e + WOI2 → I + WOI+ + 2e (dissociative ionization, gas phase) by PBE0-D3(BJ)//ωB97X-D3(BJ) (remark: not checked against measurements) -> 0 K thermochemical threshold energy 11.57 eV
gas-phase ion-pair dissociation e⁻ + BHI → BI⁺ + H⁻ + e⁻ by B2GP-PLYP-D3(BJ)//ωB97X-D3(BJ) (remark: not checked against measurements) -> 0 K thermochemical threshold energy 11.51 eV
gas-phase dissociative ionization e⁻ + SiMe2(nPr) → SiMe(nPr) + CH3⁺ + 2 e⁻ by r2SCAN-D4//ωB97X-D3(BJ) (remark: not checked against measurements) -> 0 K thermochemical threshold energy 12.93 eV
dissociative electron ionisation of an isolated Rh(CO)2(NO) molecule into Rh(CO)2⁺, neutral NO and 2 outgoing electrons by CCSD(T)//ωB97X-D3(BJ) (remark: not checked against measurements; a large triples correction; a ground state's spin is unsure) -> 0 K thermochemical threshold energy 9.88 eV
gas-phase ion-pair formation e⁻ + BuPO3H2 → CH2CH2P(O)(OH)2⁻ (rearranged) + C2H5⁺ + e⁻, parent molecule: butylphosphonic acid by r2SCAN-D4//ωB97X-D3(BJ) (remark: not checked against measurements) -> 0 K thermochemical threshold energy 8.36 eV
gas-phase dissociative electron attachment e⁻ + AlMe2(Me-amd) → AlMe(Me-amd)⁻ + CH3, Me-amd: N,N'-dimethylacetamidinato by ωB97M-V//ωB97X-D3(BJ) (remark: not checked against measurements) -> 0 K thermochemical threshold energy 3.34 eV
the gas-phase dissociative ionization e⁻ + HNiPr2 → (CH3)2CHNHC(CH3)2 + H⁺ + 2 e⁻, parent molecule: diisopropylamine by r2SCAN-D4//ωB97X-D3(BJ) -> 0 K thermochemical threshold energy 17.14 eV
gas-phase ion-pair dissociation e⁻ + SiHF2 → SiF2⁺ + H⁻ + e⁻ by B2GP-PLYP-D3(BJ)//ωB97X-D3(BJ) (remark: not checked against measurements) -> 0 K thermochemical threshold energy 11.88 eV
the gas-phase dissociative electron attachment e⁻ + Hf(NMe2)3(OMe) → Hf(NMe2)3⁻ + OCH3 by r2SCAN-D4//ωB97X-D3(BJ) (remark: not checked against measurements) -> 0 K thermochemical threshold energy 4.95 eV
e + SiCl2(NCO) → Cl + SiCl(NCO)+ + 2e (dissociative ionization, gas phase) by PBE0-D3(BJ)//ωB97X-D3(BJ) (remark: not checked against measurements) -> 0 K thermochemical threshold energy 12.24 eV
dissociative electron ionisation of an isolated PCl2(NCO) molecule into PCl2⁺, neutral NCO and 2 outgoing electrons by B2GP-PLYP-D3(BJ)//ωB97X-D3(BJ) (remark: not checked against measurements) -> 0 K thermochemical threshold energy 12.24 eV
gas-phase negative ion formation via e⁻ + ZrHF3 → ZrHF2⁻ + F by PBE0-D3(BJ)//ωB97X-D3(BJ) (remark: not checked against measurements) -> 0 K thermochemical threshold energy 5.90 eV
EI fragmentation of gaseous As(OH) to As⁺ (As(OH) + e⁻ → As⁺ + OH + 2e⁻) by r2SCAN-D4//ωB97X-D3(BJ) (remark: not checked against measurements; an atom's spin-orbit lowering may be too small) -> 0 K thermochemical threshold energy 13.22 eV
gas-phase ion-pair formation e⁻ + Mg(OH)(OtBu) → Mg(OtBu)⁺ (rearranged) + OH⁻ + e⁻ by r2SCAN-D4//ωB97X-D3(BJ) (remark: not checked against measurements) -> 0 K thermochemical threshold energy 9.90 eV
the gas-phase dissociative ionization e⁻ + SiCl(OH)2 → SiCl(OH) + OH⁺ + 2 e⁻ by PBE0-D3(BJ)//ωB97X-D3(BJ) (remark: not checked against measurements) -> 0 K thermochemical threshold energy 16.43 eV
gas-phase DEA channel GeH3(SiH3) + e⁻ → GeH3⁻ + SiH3 by r2SCAN-D4//ωB97X-D3(BJ) (remark: not checked against measurements) -> 0 K thermochemical threshold energy 1.35 eV